First-principles data

Crystal  System  Method  Remark  Result
gaseous GaCl2(SMe)  name: dichloro(methanethiolato)gallium  ωB97M-V//ωB97X-D3(BJ)  -  S 3p character of the orbital vacated on vertical ionization 85 %; H 1s character of the orbital vacated on vertical ionization 5 %; RMS radius of the orbital vacated by vertical ionization 1.5 Å
gaseous ZnMe(StBu)  name: (tert-butanethiolato)(methyl)zinc  ωB97M-V//ωB97X-D3(BJ)  -  S 3p character of the orbital vacated on vertical ionization 91 %; RMS radius of the orbital vacated by vertical ionization 1.5 Å
gaseous nPrSH  name: 1-propanethiol  ωB97M-V//ωB97X-D3(BJ)  -  S 3p character of the orbital vacated on vertical ionization 90 %; C 2p character of the orbital vacated on vertical ionization 5 %; RMS radius of the orbital vacated by vertical ionization 1.5 Å
gaseous SnMe3(SMe)  name: (methanethiolato)trimethyltin  ωB97M-V//ωB97X-D3(BJ)  -  S 3p character of the orbital vacated on vertical ionization 85 %; C 2p character of the orbital vacated on vertical ionization 8 %; H 1s character of the orbital vacated on vertical ionization 5 %; RMS radius of the orbital vacated by vertical ionization 1.7 Å
gaseous WF6(SMe2)  name: (dimethyl sulfide)hexafluorotungsten  ωB97M-V//ωB97X-D3(BJ)  -  S 3p character of the orbital vacated on vertical ionization 70 %; F 2p character of the orbital vacated on vertical ionization 10 %; H 1s character of the orbital vacated on vertical ionization 9 %; W 5d character of the orbital vacated on vertical ionization 5 %; RMS radius of the orbital vacated by vertical ionization 1.8 Å
gaseous S(NH2)2  name: diamidosulfur  ωB97M-V//ωB97X-D3(BJ)  -  S 3p character of the orbital vacated on vertical ionization 90 %; H 1s character of the orbital vacated on vertical ionization 8 %; RMS radius of the orbital vacated by vertical ionization 1.4 Å
gaseous CuS  name: copper monosulfide  ωB97M-V//ωB97X-D3(BJ)  -  S 3p character of the orbital vacated on vertical ionization 91 %; Cu 3d character of the orbital vacated on vertical ionization 7 %; RMS radius of the orbital vacated by vertical ionization 1.4 Å
gaseous ReS  name: rhenium monosulfide  ωB97M-V//ωB97X-D3(BJ)  a ground state's spin is unsure  S 3p character of the orbital vacated on vertical ionization 71 %; Re 5d character of the orbital vacated on vertical ionization 22 %; share of the vertical-ionization hole orbital not accounted for by the isolated atoms' occupied shells 6 %; RMS radius of the orbital vacated by vertical ionization 1.8 Å